Within DFT-r2SCAN, NbMoPS₂ in Pnma is found to have a calculated density of 5.26 g/cm³, a decomposition energy (negative if stable) of 32 meV per atom, an atomisation energy per atom of 5.28 eV atom⁻¹ and a DOS(EF) of 0.33 per eV per atom.

A (100) slab of La₂₃PdO₂₄(O₂)₁₂ in Pm was studied in DFT-r2SCAN (remark: may be polar), where its surface energy per unit area equals 0.86 J m-2.